According to DFT-r2SCAN, ordered TiGe0.5Si0.5 [Amm2, orthorhombic] has a CIE 1976 lightness of 76, a CIELAB a* of -1, a color parameter b* of 7 and a colour coordinate C* (CIELAB) of 8. According to r2SCAN+rVV10, SrSbSe2F [P4/nmm, tetragonal] has a CIE 1976 lightness of 75, a CIELAB a* of -4, a color parameter b* of 0.00 and a colour coordinate C* (CIELAB) of 4. According to DFT-r2SCAN, MgMoRh6 [P4/mmm, tetragonal] has a CIE 1976 lightness of 88, a CIELAB a* of 1, a color parameter b* of -1 and a colour coordinate C* (CIELAB) of 1. At the DFT-r2SCAN level, NbPd6Sn [P4/mmm, tetragonal] shows a CIE 1976 lightness of 84, a CIELAB a* of -4, a color parameter b* of 3 and a colour coordinate C* (CIELAB) of 5. According to DFT-r2SCAN, ScPd2Zn [I4/mmm, tetragonal] has a CIE 1976 lightness of 75, a CIELAB a* of 3, a color parameter b* of 2 and a colour coordinate C* (CIELAB) of 4. At the DFT-r2SCAN level, Ce3CBi [Pm-3m, cubic] shows a CIE 1976 lightness of 65, a CIELAB a* of 2, a color parameter b* of -5 and a colour coordinate C* (CIELAB) of 5. According to DFT-r2SCAN, YNiP2 [P4/nmm, tetragonal] has a CIE 1976 lightness of 76, a CIELAB a* of -3, a color parameter b* of 6 and a colour coordinate C* (CIELAB) of 6. At the DFT-r2SCAN level, LiBaIn [I4/mmm, tetragonal] shows a CIE 1976 lightness of 80, a CIELAB a* of 3, a color parameter b* of 12 and a colour coordinate C* (CIELAB) of 12. According to r2SCAN+rVV10, RbYAuTe3 [Cmcm, orthorhombic] has a CIE 1976 lightness of 52, a CIELAB a* of -2, a color parameter b* of -13 and a colour coordinate C* (CIELAB) of 13. At the DFT-r2SCAN level, ScIr6Ga5 [Immm, orthorhombic] shows a CIE 1976 lightness of 73, a CIELAB a* of 2, a color parameter b* of 1 and a colour coordinate C* (CIELAB) of 3. At the DFT-r2SCAN level, LaY3Ag4 [P4/mmm, tetragonal] shows a CIE 1976 lightness of 71, a CIELAB a* of 11, a color parameter b* of -1 and a colour coordinate C* (CIELAB) of 11. At the DFT-r2SCAN level, ScV3B8 [P6/mmm, hexagonal] shows a CIE 1976 lightness of 78, a CIELAB a* of 0.00, a color parameter b* of 0.00 and a colour coordinate C* (CIELAB) of 0.00.